Computed values

We ran BEEF-vdW on Ti₅CrMn₆ [Immm, No. 71] (ε_[010] = +1.5%, uniaxial) and found that its density of electronic states g(E) within roughly 0.4 eV on either side of the Fermi level is 1.003 states/eV per atom. When CrPd₂ [P2₁/m, No. 11] ((001) plane strained biaxially by +2.4%) is calculated with DFT (r2SCAN), the density of electronic states g(E) within roughly 0.4 eV on either side of the Fermi level is 0.970 states/eV per atom and the largest local magnetic moment (spin contribution) is 3.434 Bohr magnetons. We ran MS2 on Co₃Ni₃Ge₂Si₄ [Pm, No. 6] (remark: doubtful: the average over energy may be far from the value at the Fermi level itself, and can even change the other way) and found that its density of electronic states g(E) within roughly 0.4 eV on either side of the Fermi level is 0.508 states/eV per atom. When HfNbCS [P3m1] is calculated with DFT (PBEsol), the density of electronic states g(E) within roughly 0.4 eV on either side of the Fermi level is 0.341 states/eV per atom and the ΔE relative to the P-6m2 configuration is 4.427 meV/atom. We ran revTPSS on Ta2WCo9 [R3m] and found that its density of electronic states g(E) within roughly 0.4 eV on either side of the Fermi level is 0.887 states/eV per atom. When Cd4Sn2SeTe5 [P3m1] (on the lattice of Pb4Sn2SeTe5) is calculated with hybrid DFT (HSE06), the density of electronic states g(E) within roughly 0.4 eV on either side of the Fermi level is 0.101 states/eV per atom. When MnNi5Ag6 [Immm] (on the lattice of MnNi5Zn6) is calculated with DFT (PBEsol), the density of electronic states g(E) within roughly 0.4 eV on either side of the Fermi level is 0.918 states/eV per atom, the electron spin polarization in an energy window around E_F is -16.86 %, the Hill-averaged shear modulus G_H is 57.26 GPa, the VRH Young's modulus is 161.9 GPa, the largest local magnetic moment (spin contribution) is 3.583 Bohr magnetons and the polycrystalline Poisson's ratio ν (Hill average) is 0.413. When Y8C2BiAs3 [Amm2] is calculated with BEEF-vdW, the density of electronic states g(E) within roughly 0.4 eV on either side of the Fermi level is 0.701 states/eV per atom. When MoTi₃NiSi₇ [Pmm2, No. 25] (constrained to the MoCo₃NiSi₇ lattice) is calculated with optPBE-vdW, the density of electronic states g(E) within roughly 0.4 eV on either side of the Fermi level is 0.502 states/eV per atom. When CaAg₂CuF₈ [I-4, No. 82] (constrained to the BaAg₂CuF₈ lattice) is calculated with DFT (PBEsol), the density of electronic states g(E) within roughly 0.4 eV on either side of the Fermi level is 0.405 states/eV per atom, the electron spin polarization in an energy window around E_F is 16.95 % and the largest local magnetic moment (spin contribution) is 0.210 Bohr magnetons. We ran vdW-DF-cx on Fe₂InSi [P4/mmm, No. 123] (magnetic moments reversed on every other (110) plane) and found that its density of electronic states g(E) within roughly 0.4 eV on either side of the Fermi level is 1.177 states/eV per atom and its largest local magnetic moment (spin contribution) is 0.001 Bohr magnetons. We ran OFR2 on ZrRuCoGa [P4₂/mmc, No. 131] and found that its density of electronic states g(E) within roughly 0.4 eV on either side of the Fermi level is 0.342 states/eV per atom. We ran TM on WReTe4 [Pmmn] and found that its density of electronic states g(E) within roughly 0.4 eV on either side of the Fermi level is 0.351 states/eV per atom. When TaNbS₄ [P-3m1, No. 164] (under biaxial strain of +2% in the (0001) plane, other dimensions fixed) is calculated with rVV10, the density of electronic states g(E) within roughly 0.4 eV on either side of the Fermi level is 0.723 states/eV per atom, the strain energy is 11.98 meV/atom and the average in-plane stress (tensile positive) is 4.478 GPa. We ran r2SCAN+D3(BJ) on C4H12AuN2O6 [C2/c] and found that its density of electronic states g(E) within roughly 0.4 eV on either side of the Fermi level is 0.111 states/eV per atom. We ran DFT (r2SCAN) on Mn₂Fe₂Pt₄Ni₅ [Cm, No. 8] and found that its density of electronic states g(E) within roughly 0.4 eV on either side of the Fermi level is 0.579 states/eV per atom, its electron spin polarization in an energy window around E_F is -42.95 % and its largest local magnetic moment (spin contribution) is 3.818 Bohr magnetons.